Calculated properties

When the recoil ejection of MoCl from the surface of initially clean Mo(110) surface with Cl at a coverage of 1.2 × 10¹⁴ cm⁻² (kick along the outward normal to the group MoCl as a whole with ligands that it shared with its neighbours, which has 10 Mo-Mo and 2 Cl-Mo bonds to the surface and whose Mo lies 1.92 Å below the highest atom, 0.84 nm² cell at 0 K, one trajectory after a recoil of 9.083 eV) is calculated with r2SCAN molecular dynamics, the restoring force on the MoCl group at t = 15.28 fs is 3.01 eV/Å, the restoring force on the MoCl group at t = 31.53 fs is 3.08 eV/Å, the restoring force on the MoCl group at t = 46.52 fs is 2.76 eV/Å, the restoring force on the MoCl group at t = 66.53 fs is 2.25 eV/Å, the restoring force on the MoCl group at t = 90.99 fs is 2.15 eV/Å and the restoring force on the MoCl group at t = 116.7 fs is 1.87 eV/Å.
When diffusion of the Cl(O)-Va(O) complex in quartz-type GeO2 (path: the lowest for long-range travel along one line, charge +3) is calculated with GGA-PBEsol (remark: the pair may not be bound; a rival form or path lies close; depends on the cell's size; not checked against measurements), the lowest eigenvalue of the saddle-point elastic dipole tensor relative to the orientation-averaged ground state (positive for lattice expansion) is -20.0 eV, the middle principal value of the elastic dipole difference between the transition state and the orientational average of the ground state, positive for expansion is -0.4 eV and the largest principal value of the saddle-point elastic dipole tensor relative to the orientationally averaged ground-state dipole tensor (positive for lattice expansion) is 4.1 eV.
When carbon interstitial near the heterointerface of an amorphous HfO2 film on amorphous InGaZn4O7 (1.1 Å into the amorphous InGaZn4O7 from interface 2, bonded to 3 O at charge +4, bonded to 1 In + 2 O at charge 0, Fermi level at the VBM of amorphous InGaZn4O7, against graphite) is calculated with HISS (remark: one site in one model; not converged with the cell's size; an unsure charge correction; its depth differs with its charge; not checked against measurements), the E^f (q = +4) is -11.70 eV.
We ran HISS on an S vacancy with added 2 H near the interface of amorphous Al2O3 on monolayer MoS2 (1.5 Å into the monolayer MoS2 from interface 1) (remark: one site in one model; the same calculation in HSE06 missed its lab check) and found that its defect level (+2/+1) above the valence band edge of monolayer MoS2 is 0.57 eV and its defect level (+1/0) above the valence band edge of monolayer MoS2 is 1.04 eV.
When (benzene)(1,3-cyclohexadiene)ruthenium adsorbed on bare β-Mo2N(001) (coverage 0.69 per nm², intact) is calculated with r2SCAN+rVV10 (remark: partly dissociated, with a bond stretched by over 18%; the surface is metastable, as it has a lower form), the substrate deformation energy E_def,sub is 1.19 eV, the adsorbate deformation energy is 6.72 eV and the interaction term of the adsorption energy, with adsorbate and surface in their deformed geometries is -11.49 eV.
When interstitial O at the coincidence interface of Pnma NiSi(010) with Ta-terminated WC-type TaN(0001) (one solute atom per 1.42 nm², matched at 5:19 surface cells, rotated by 7.4°, TaN strained by 3.5% and -3%) is calculated with GGA-PBEsol (remark: not checked against measurements; an idealized interface, with no sites tried inside the TaN), the segregation energy from its most stable form, which pushes one Ni off its site into an interstice, in bulk NiSi (negative if bound) (most stable site) is -3.05 eV.
We ran r2SCAN meta-GGA on a Ta dopant on a Be site in α-BeO and found that its QTAIM charge of the Ta atom with the defect in the -2 charge state is 0.21 e and its QTAIM charge of the Ta atom with the defect in the -3 charge state is -0.77 e.
We ran r2SCAN meta-GGA on (100) cleavage of Si2N2O (Cmc21) (sinoite structure, axes c < b < a, a cut that shares one atomic plane's atoms between the two sides, with O outermost on both sides) (remark: this cut was chosen for its relaxed work, and a flat one may break fewer bonds) and found that its number of broken bonds per unit area is 7.5 per nm².
We ran DD-PBE0 on HSE06 geometries on a Nb dopant on a Zr site paired with a F dopant on an O site in monoclinic ZrO2 (P21/c) (charge +1, spin 1/2, on the O site with 3 Zr at a mean 2.09 Å, about C1 symmetry, nucleus: Zr with 7 O at 2.05 to 2.31 Å, 3.5 Å from the atom with the most spin) (remark: hardly checked against measurements for such a metal; the isotropic part is numerically unsure by about 3 MHz; the isotropic part lacks core polarization) and found that its isotropic hyperfine parameter a for zirconium-91 is -5.04 MHz.
We ran LAK on r2SCAN geometries on an H atom (neighbours In at 1.81 Å (which has 4 O), In at 2.02 Å (3 O); nearest O at 2.45 and 2.69 Å) at an O vacancy with one H 2.7 Å away (charge 0; as H on metal; the missing O was bonded to 3 In; the metals nearest to the vacant site are In at 1.7 Å, Zn at 2.4 Å, In at 2.5 Å, Zn at 2.5 Å and Zn at 3.2 Å) in amorphous indium zinc oxide with an atomic In:Zn ratio of 2:1 (remark: not checked against measurements; a learned potential made the glass; the structure isn't a minimum in HSE06; it may ionize in a larger cell; this form is never the stable one in HSE06) and found that its A_iso(¹H) is 174 MHz, its principal ¹H hyperfine coupling constant of least magnitude is 173 MHz, its intermediate-magnitude principal value of the ¹H hyperfine tensor is 174 MHz and its principal hyperfine parameter A_ii of ¹H (largest in magnitude) is 177 MHz.
When Ag on Au's site at the 1/2⟨110⟩ 60° dislocation in Au (Fm-3m) (Burgers vector 1/2⟨110⟩, line along ⟨110⟩, glide plane (111), one defect per 8.7 Å of line) is calculated with r2SCAN on PBEsol geometries (remark: this method missed its lab check in other metals; only the best place tried, as it's hardly bound or is repelled), the segregation energy to the dislocation, sign chosen so that positive means attraction is 0.01 eV.
We ran RPBE at r2SCAN's lattice on a Sn dopant on a Ga site paired with a B dopant on a Ga site in zinc-blende GaAs (F-43m) (charge +1, Cs symmetry, local vibrational mode: the highest of 3) and found that its harmonic frequency calculated in the 64-atom host supercell with one k-point is 525 cm^-1.
When gaseous CoMe(CO)2 (name: dicarbonyl(methyl)cobalt) is calculated with binary-encounter-Bethe (BEB) theory on G0W0 levels//ωB97X-D3(BJ) (remark: not checked against measurements), the total electron-impact ionization cross section at 70 eV is 13.1 Å², the total electron-impact ionization cross section at 100 eV is 13.4 Å², the total electron-impact ionization cross section at 200 eV is 11.6 Å², the total electron-impact ionization cross section at 500 eV is 7.46 Å² and the total electron-impact ionization cross section at 1000 eV is 4.71 Å².
When polar orthorhombic (Pca2_1) Hf0.5Zr0.5O2, La on 6.25% of cation sites, Gd on 6.25% of cation sites, compensating O vacancies on 3.12% of O sites (stress-free, one quasi-random Hf14Zr14La2Gd2O62 cell, single domain, axis 1 the long one and 3 along the polarization as counted from fluorite) is calculated with HSE06 hybrid DFT (remark: not checked against measurements), the C11 is 297 GPa, the C22 is 367 GPa, the C33 is 372 GPa, the C23 is 129 GPa, the C13 is 100 GPa and the C12 is 124 GPa.
We ran HSE06-D3(BJ)//r2SCAN+rVV10 on the etch reaction FeF3(s) + 2 HCl(g) → FeFCl2(g) + 2 HF(g) of bulk FeF3 (R-3c) (remark: only r2SCAN+rVV10 has a lab check's verdict) and found that its ΔE_overall per atom removed is 1.91 eV.
When a Sc dopant on a Mg site paired with a N dopant on an O site in periclase (MgO) (in its lowest form at each charge) is calculated with r2SCAN meta-GGA (remark: the pair may not be bound; not checked against measurements), the charge-state +2 relaxation volume, Fermi level pinned to the valence band edge is 10.5 Å³ and the defect relaxation volume in charge state +2 at E_F = E_CBM is 30.1 Å³.
We ran r2SCAN+rVV10 on the etch step (*Ge)GeCl3 + H(g) → *Ge• + GeHCl3(g) (H• breaking the last Ge-Ge back bond; once the site has reacted with 2 Cl2) on chlorine-passivated Si0.5Ge0.5(100)-2×1 surface with a single Cl bonded to every dimer atom (at a site with one Ge that starts bonded to Cl at 2.17, Cl at 2.17, Cl at 2.19 and Ge at 2.57 Å, whose 2.57 Å bond breaks, 1.22 nm² cell) (remark: not checked against measurements; includes the strain of a crowded layer; one random arrangement of the alloy) and found that its pre-reaction adsorption energy (negative = favorable) is -0.06 eV.
We ran r2SCAN with a full core hole on an O atom (neighbours Ga at 1.92 Å (which has 4 O), Zn at 2.00 Å (4 O), Zn at 2.01 Å (4 O), Zn at 2.15 Å (4 O); 3.04 Å from the defect) at an O vacancy (charge 0; the missing O was bonded to 2 Ga and 1 Zn; nearest metals Ga at 1.7 Å, Zn at 1.9 Å, Ga at 2.9 Å, Ga at 3.0 Å and Ga at 3.6 Å) in amorphous gallium zinc oxide with an atomic Ga:Zn ratio of 1:1 (remark: such values missed their lab check; a learned potential made the glass; includes a lasting rearrangement of the glass) and found that its O K-edge absorption onset shift relative to the same atom without the defect is 0.85 eV and its defect-induced shift of the same atom's O K-edge absorption centroid is -0.01 eV.
When a Zn atom (bonded to 4 O; 3.96 Å from the defect) at an O vacancy (charge +2; the missing O was bonded to 1 In and 2 Zn; nearest metals In at 2.1 Å, Zn at 2.3 Å, Zn at 2.4 Å, Zn at 3.1 Å and Zn at 3.1 Å) in amorphous In-Zn oxide (In:Zn = 1:5) is calculated with LAK on r2SCAN geometries (remark: such values missed their lab check; a learned potential made the glass), the ⁶⁷Zn quadrupolar coupling constant C_Q is 16.6 MHz.
When an In atom (with a share of the trapped electrons; neighbours O at 2.11, 2.11 and 2.19 Å; nearest metal Ga at 2.62 Å; 1.33 Å from the defect) at an O vacancy with one H 2.7 Å away (charge -1; as H on metal; the missing O was bonded to 1 In, 1 Ga and 1 Zn; the metals nearest to the vacant site are In at 1.3 Å, Ga at 1.6 Å, Zn at 2.7 Å, In at 3.1 Å and Ga at 3.4 Å) in amorphous InGaZnO4 quenched at 270 K/ps is calculated with HSE06 on r2SCAN geometries (remark: such values missed their lab check, which had only other elements; a learned potential made the glass; metals trap two of the electrons, and in HSE06 such forms are almost never as stable as charge +1), the ¹¹⁵In quadrupolar coupling constant C_Q is -302 MHz and the quadrupolar asymmetry is 0.61.
When aqueous-phase [HfCl3(H2O)4]+ (pentagonal bipyramidal, singlet) is calculated with ωB97M-V/SMD//B3LYP-D4 with no outer waters, the HOMO level is -10.616 eV, the lowest unoccupied molecular orbital (LUMO) energy (state may be diffuse) is 0.376 eV, the solvation free energy (continuum model) is -393.2 kJ/mol and the dipole moment relative to the centre of mass is 11.66 D.
When an O atom (bonded to 4 In; 3.08 Å from the defect) at interstitial H (charge -1; as a hydroxyl; nearest metals Zn at 2.5 Å, In at 2.6 Å, In at 2.9 Å, In at 2.9 Å and In at 3.0 Å) in amorphous indium zinc oxide with an atomic In:Zn ratio of 5:1 is calculated with LAK on r2SCAN geometries (remark: such values missed their lab check; a learned potential made the glass; it may ionize in a larger cell; metals trap two of the electrons, and in HSE06 such forms are almost never as stable as charge +1), the ¹⁷O quadrupolar coupling constant C_Q is 1.66 MHz.
We ran r2SCAN+rVV10 on F-substituted GaN(0001) (1.0 N per nm² → 3 F each, F/Ga_top = 3/4) (1.05 nm² cell) (remark: a rebuilt layer, which a real surface needn't reach; the polar slab has an unscreened field) and found that its valence band edge of the top half of the slab, referenced to the vacuum level is -7.92 eV and its E_CBM − E_vac for the slab's top half is -5.38 eV.
When one NO molecule in amorphous TiSi2O6 (at one cell's bottleneck, in a ring of 7 Si and 7 O atoms, centred 1.76 Å from the nearest atom of the undisturbed glass, closest contact N to O 2.48 Å) is calculated with r2SCAN on r2SCAN+rVV10 geometries (remark: not checked against measurements; a learned potential made the glass; the search can miss sites where the gas takes an electron or reacts), the overall permeation barrier along the optimal minimum-energy path (MEP) through the glass, referenced to the isolated gas species is 0.87 eV and the diffusion activation energy E_D (maximum along the most favourable pathway through the glass, measured from the most stable site) is 1.22 eV.